| formula | space group | case | lab value | theory | remark | result |
|---|---|---|---|---|---|---|
| tetragonal potassium manganese oxide (KMnO2) | I-42d, tetragonal | - | - | PET-OMat-S (machine-learned potential) | - | lowest optical-branch frequency at the BZ center (negative for an imaginary mode) 106.7 cm-1 |
| AlInGa2O6 | P-3m1 | - | - | GGA-PBEsol | - | lowest optical-branch frequency at the BZ center (negative for an imaginary mode) 97.10 cm-1; average electronic part of the relative permittivity 4.129; directionally averaged long-wavelength refractive index 2.032; Δn (ne − no) 0.015 |
| cubic K2CuPCl6 | Fm-3m, cubic | - | - | SevenNet-l3i5 (machine-learned potential) | - | lowest optical-branch frequency at the BZ center (negative for an imaginary mode) -105.8 cm-1 |
| cubic nickel disilicide | Fm-3m, cubic | -3% [001] uniaxial strain, lateral dimensions fixed | - | GFN1-xTB (tight binding) | - | lowest optical-branch frequency at the BZ center (negative for an imaginary mode) 186.3 cm-1 |
| cubic ruthenium silicide (RuSi2) | Fm-3m, cubic | fixed NiSi2 cell | - | GGA-PBEsol | - | lowest optical-branch frequency at the BZ center (negative for an imaginary mode) 360.8 cm-1 |
| L21 ZrCu2Al | - | - | - | PET-OMat-S (machine-learned potential) | - | lowest optical-branch frequency at the BZ center (negative for an imaginary mode) 134.4 cm-1 |
| LiNiSn2 | P-3m1 | - | - | GGA-PBE | - | lowest optical-branch frequency at the BZ center (negative for an imaginary mode) 114.8 cm-1 |
| ScInN2 | P4/mmm | - | - | GGA-PBE | - | lowest optical-branch frequency at the BZ center (negative for an imaginary mode) 147.0 cm-1 |
| tungsten diselenide | - | isolated sheet, in-plane strain: +3%, biaxial | - | GFN1-xTB (tight binding) | - | lowest optical-branch frequency at the BZ center (negative for an imaginary mode) 174.2 cm-1 |
| NiAs-type molybdenum mononitride | P63/mmc, hexagonal | - | - | PET-OMat-S (machine-learned potential) | - | lowest optical-branch frequency at the BZ center (negative for an imaginary mode) 155.6 cm-1 |
| tetragonal ordered Hf0.25Zr0.75S2 | P-4m2, tetragonal | - | - | vdW-DF | - | lowest optical-branch frequency at the BZ center (negative for an imaginary mode) -79.77 cm-1 |
| AgCuGeTe3 | Cm | - | - | GGA-PBE | - | lowest optical-branch frequency at the BZ center (negative for an imaginary mode) 32.69 cm-1 |
| monoclinic ordered TiW0.5Mo0.5Si2 | Pm, monoclinic | - | - | PET-MAD-S 1.6 (machine-learned potential) | doubtful: it relaxed to a cell whose proportions differ from the given one's by over 8% | lowest optical-branch frequency at the BZ center (negative for an imaginary mode) 148.8 cm-1 |
| cubic Ca3NAs | - | - | - | GGA-PBE | - | lowest optical-branch frequency at the BZ center (negative for an imaginary mode) 88.07 cm-1 |
| cubic tungsten trioxide | - | -0.5% [110] uniaxial strain | - | GGA-PBE | - | lowest optical-branch frequency at the BZ center (negative for an imaginary mode) -281.8 cm-1 |
| monoclinic ordered Sn0.25Si0.75O2 | C2, monoclinic | - | - | MACE-MPA-0+D3(BJ) (machine-learned potential) | - | lowest optical-branch frequency at the BZ center (negative for an imaginary mode) 74.25 cm-1 |
| orthorhombic tantalum tungsten nitride (TaWN2) | Pmm2, orthorhombic | (010) biaxial strain, ε = +3% | - | r²SCAN | - | lowest optical-branch frequency at the BZ center (negative for an imaginary mode) 105.4 cm-1 |
| rhombohedral indium sulfide | R-3m, rhombohedral | - | - | PBE+D3(BJ) | - | lowest optical-branch frequency at the BZ center (negative for an imaginary mode) -81.12 cm-1 |
| cubic ordered Ge0.125Si0.875 | P-43m, cubic | +1% [111] uniaxial strain | - | GFN1-xTB (tight binding) | - | lowest optical-branch frequency at the BZ center (negative for an imaginary mode) 100.7 cm-1 |
| trigonal cadmium mercury zinc sulfide (CdHgZnS3) | P3m1, trigonal | (0001) biaxial strain, ε = -3.6% | - | GGA-PBEsol | - | lowest optical-branch frequency at the BZ center (negative for an imaginary mode) 24.48 cm-1 |
| RuNiPtAl2 | I4mm | - | - | MACE-MPA-0 (machine-learned potential) | - | lowest optical-branch frequency at the BZ center (negative for an imaginary mode) 111.0 cm-1 |
| cubic intermetallic Sn2ScIn | Fm-3m, cubic | - | - | GGA-PBE | - | lowest optical-branch frequency at the BZ center (negative for an imaginary mode) 66.15 cm-1 |
| hexagonal lanthanum oxide | P-3m1, trigonal | - | electronic permittivity 4 (refractive index squared), refractive index 1.89 (at 2000 nm) | GGA-PBEsol | - | lowest optical-branch frequency at the BZ center (negative for an imaginary mode) 103.9 cm-1; average electronic part of the relative permittivity 4.872; directionally averaged long-wavelength refractive index 2.207; Δn (ne − no) -0.016 |
| hexagonal tin molybdenum selenide (SnMoSe4) | P-6m2, hexagonal | - | - | PBE+D3(BJ) | - | lowest optical-branch frequency at the BZ center (negative for an imaginary mode) 25.97 cm-1 |